{"compound": "Hf7N8Zr", "space_group": "P-1", "system": "neutral N vacancy (site 1 of 4), simulation box of 32 atoms", "method": "r²SCAN", "average displacement of first-nearest-neighbor atoms away from the defect site [angstrom]": 0.013, "maximum atomic displacement in the host lattice [angstrom]": 0.050}
{"compound": "Ag3Br2Cl2", "space_group": "P-1", "method": "vdW-DF2", "mean atomic volume [Å³ per atom]": 27}
{"compound": "TiCoNi2Al2", "system": "(010) film, about 12 Å thick (on the ordered crystal's own axes), with Cu for the outermost Al", "method": "HSE", "work function Φ [eV]": 4.3}
{"compound": "Ca2CuGa4Pt3", "space_group": "P-4m2", "system": "La-for-Ca substitution, substitution level 1/8", "method": "r2SCAN+SOC", "remark": "doubtful: it includes the strain energy of another functional's geometry", "substitution energy E_sub [eV]": -0.6}